Simulation summary

With r2SCAN+rVV10, we obtain for wurtzite Al0.75Sc0.25N doped with Ge (12.5% of cation sites), charge-compensated by cation vacancies (4.17% of cation sites) (cell relaxed to zero stress, single Al28Sc12Ge6N48 SQS, all units switched together via the layered hexagonal phase) (remark: not checked against measurements) an activation barrier for ferroelectric switching of 154.7 meV per formula unit, a ΔE between final and initial polarization states, E_final − E_initial, with dopants kept on their original sites of 8.9 meV per formula unit and a spontaneous polarisation along c, taken as half the switched charge of 112.8 μC cm⁻².
With HSE06 on r2SCAN+rVV10 geometries, we obtain for In-substituted wurtzite AlN (41.7% cation-site substitution) (cell relaxed to zero stress, single Al28In20N48 SQS, all units switched together via the layered hexagonal phase) (remark: not checked against measurements) an activation barrier for ferroelectric switching of 353.3 meV per formula unit.
With HSE06 on r2SCAN+rVV10 geometries, we obtain for ZrO2 (Pca2₁) doped with C at 3.12% of the cation sublattice (fully relaxed at zero stress, one Zr31CO64 special quasirandom structure, uniform switching path that exchanges the polar and spacer layers) (remark: not checked against measurements) an activation barrier for ferroelectric switching of 65.0 meV per formula unit.
With DFT (PBEsol), we obtain for polar orthorhombic (Pca21) Hf0.5Zr0.5O2 with Ca on 3.12% of the cation sites and compensating vacancies on 1.56% of the O sites ((111) film at -3% biaxial strain, one quasi-random Zr16Hf15CaO63 cell, lowest unconstrained path found for polarization reversal in 32 formula units) (remark: not checked against measurements) an activation barrier for ferroelectric switching of 22.3 meV per formula unit.
With DFT-LDA, we obtain for polar orthorhombic (Pca21) HfO2 ((001) film at -2% biaxial strain, uniform polarization reversal with the polar and spacer layers swapping roles) (remark: not checked against measurements) an activation barrier for ferroelectric switching of 80.6 meV per formula unit and a spontaneous polarisation along c, taken as half the switched charge of 62.2 μC cm⁻².
Calculations on wurtzite-type AlN with magnesium substituted on 25% and tantalum on 12.5% of the cation sites ((0001) film, ε_xx = ε_yy = -1%, single SQS cell (Al30Mg12Ta6N48), lowest unconstrained switching pathway found, 48 f.u. switched) with HSE06 on r2SCAN+rVV10 geometries (remark: not checked against measurements) yield an activation barrier for ferroelectric switching of 60.5 meV per formula unit.
With r2SCAN+rVV10, we obtain for Ca,O-codoped wurtzite AlN with 4.17% of the cation sites occupied by Ca and 4.17% of the anion sites by O (fully relaxed, one Al46Ca2N46O2 SQS, lowest unconstrained polarization switching pathway found for 48 f.u.) (remark: not checked against measurements) an activation barrier for ferroelectric switching of 83.1 meV per formula unit.
Calculations on Gd-substituted wurtzite Al0.67Sc0.33N (8.33% cation-site substitution) (cell relaxed to zero stress, single Al28Sc16Gd4N48 SQS, all units switched together via the layered hexagonal phase) with r2SCAN+rVV10 (remark: not checked against measurements) yield an activation barrier for ferroelectric switching of 106.2 meV per formula unit and a ΔE between final and initial polarization states, E_final − E_initial, with dopants kept on their original sites of 5.1 meV per formula unit.
With r2SCAN meta-GGA, we obtain for B-substituted wurtzite AlN (4.17% cation-site substitution) ((0001) film, ε_xx = ε_yy = -2%, single SQS cell (Al46B2N48), lowest unconstrained switching pathway found, 48 f.u. switched) (remark: not checked against measurements) an activation barrier for ferroelectric switching of 90.8 meV per formula unit.
With r2SCAN+rVV10, we obtain for Sc-substituted wurtzite AlN (16.7% cation-site substitution) ((0001) film, ε_xx = ε_yy = +1%, single SQS cell (Al40Sc8N48), lowest unconstrained switching pathway found, 48 f.u. switched) (remark: not checked against measurements) an activation barrier for ferroelectric switching of 73.7 meV per formula unit.
Calculations on AlN (wurtzite) ((0001) film strained biaxially by -3%, single-domain switching through the nonpolar layered hexagonal structure) with r2SCAN+rVV10 (remark: not checked against measurements) yield an activation barrier for ferroelectric switching of 707.7 meV per formula unit.
With DFT-LDA, we obtain for HfO2 (Pca2₁) doped with Ce at 6.25% of the cation sublattice ((001) film, ε_xx = ε_yy = +2%, single SQS cell (Hf30Ce2O64), lowest unconstrained switching pathway found, 32 f.u. switched) (remark: not checked against measurements; the path passes a structure below both polar states; its saddle is one of uniform reversal) an activation barrier for ferroelectric switching of 22.7 meV per formula unit.
Calculations on In-substituted wurtzite AlN (33.3% cation-site substitution) ((0001) film, ε_xx = ε_yy = +2%, single SQS cell (Al32In16N48), lowest unconstrained switching pathway found, 48 f.u. switched) with DFT (PBEsol) (remark: not checked against measurements) yield an activation barrier for ferroelectric switching of 83.5 meV per formula unit.
Calculations on nickel-doped Hf0.5Zr0.5O2 in the polar Pca2_1 phase, Ni on 9.38% of cation sites with compensating V_O on 4.69% of O sites (fully relaxed, one Zr15Hf14Ni3O61 SQS, lowest unconstrained polarization switching pathway found for 32 f.u.) with r2SCAN+rVV10 (remark: not checked against measurements) yield an activation barrier for ferroelectric switching of 49.7 meV per formula unit.
Calculations on ZrO2 (Pca2₁) doped with Ti at 12.5% of the cation sublattice (zero stress, single Zr28Ti4O64 SQS, homogeneous polarization switching via Pbcm, O ions crossing the cation planes) with HSE06 on r2SCAN+rVV10 geometries (remark: not checked against measurements) yield an activation barrier for ferroelectric switching of 133.3 meV per formula unit.
Calculations on orthorhombic (oIII, Pca2_1) HfO2 with 1.56% of its oxygen sites left vacant without charge compensation ((001) film at -2% biaxial strain, Hf32O63 cell, uniform polarization reversal with the polar and spacer layers swapping roles) with DFT-LDA (remark: not checked against measurements) yield an activation barrier for ferroelectric switching of 77.6 meV per formula unit, a ΔE between final and initial polarization states, E_final − E_initial, with dopants kept on their original sites of 5.3 meV per formula unit and a spontaneous polarisation along c, taken as half the switched charge of 62.7 μC cm⁻².
Calculations on polar orthorhombic (Pca21) Hf0.5Zr0.5O2 with La on 6.25% of the cation sites, Al on 6.25% of the cation sites and compensating vacancies on 3.12% of the O sites (stress-free, one quasi-random Hf14Zr14La2Al2O62 cell, lowest unconstrained path found for polarization reversal in 32 formula units) with r2SCAN meta-GGA (remark: not checked against measurements; the polar phase is strongly distorted; the path passes a structure below both polar states) yield an activation barrier for ferroelectric switching of 5.0 meV per formula unit.
With DFT-LDA, we obtain for polar orthorhombic ZrO2 whose cation sites are 3.12% Ga and 3.12% Sc, with 1.56% of the O sites vacant to compensate (fully relaxed, one Zr30GaScO63 SQS, lowest unconstrained polarization switching pathway found for 32 f.u.) (remark: not checked against measurements) an activation barrier for ferroelectric switching of 29.8 meV per formula unit.
With r2SCAN meta-GGA, we obtain for o-Hf0.5Zr0.5O2 (Pca2₁, polar) (σ = 0, Hf16Zr16O64 SQS (one configuration), homogeneous P reversal through P4_2/nmc) (remark: not checked against measurements) an activation barrier for ferroelectric switching of 61.1 meV per formula unit and a spontaneous polarisation along c, taken as half the switched charge of 52.0 μC cm⁻².
Calculations on scandium-doped ZrO2 in the polar Pca2_1 phase, Sc on 6.25% of cation sites with compensating V_O on 1.56% of O sites ((111) film, -2% biaxial strain, Zr30Sc2O63 SQS cell, homogeneous polarization switching with polar and spacer layers interchanged) with DFT (PBEsol) (remark: not checked against measurements) yield an activation barrier for ferroelectric switching of 36.6 meV per formula unit, a ΔE between final and initial polarization states, E_final − E_initial, with dopants kept on their original sites of 18.8 meV per formula unit and a spontaneous polarisation along c, taken as half the switched charge of 54.9 μC cm⁻².
With HSE06 on r2SCAN+rVV10 geometries, we obtain for polar Pca2₁ ZrO2 with cation-site Ga and anion-site F fractions of 3.12% and 1.56% respectively (zero stress, single Zr31GaO63F SQS, homogeneous polarization switching via Pbcm, O ions crossing the cation planes) (remark: not checked against measurements) an activation barrier for ferroelectric switching of 155.8 meV per formula unit.
Calculations on polar orthorhombic (Pca21) Hf0.5Zr0.5O2 with Al on 6.25% of the cation sites and compensating vacancies on 1.56% of the O sites ((111) film at +1% biaxial strain, one quasi-random Hf15Zr15Al2O63 cell, uniform polarization reversal through the tetragonal structure) with DFT (PBEsol) (remark: not checked against measurements; the tetragonal structure is distorted) yield an activation barrier for ferroelectric switching of 45.8 meV per formula unit, a ΔE between final and initial polarization states, E_final − E_initial, with dopants kept on their original sites of 35.0 meV per formula unit and a spontaneous polarisation along c, taken as half the switched charge of 42.5 μC cm⁻².
With HSE06 on r2SCAN+rVV10 geometries, we obtain for Sc-substituted wurtzite AlN (25% cation-site substitution) (fully relaxed, one Al36Sc12N48 SQS, lowest unconstrained polarization switching pathway found for 48 f.u.) (remark: not checked against measurements) an activation barrier for ferroelectric switching of 72.3 meV per formula unit.
With r2SCAN+rVV10, we obtain for wurtzite AlN with Mg on 16.7% of the cation sites and Zr on 16.7% of the cation sites (stress-free, one quasi-random Al32Mg8Zr8N48 cell, lowest unconstrained path found for polarization reversal in 48 formula units) (remark: not checked against measurements) an activation barrier for ferroelectric switching of 59.7 meV per formula unit.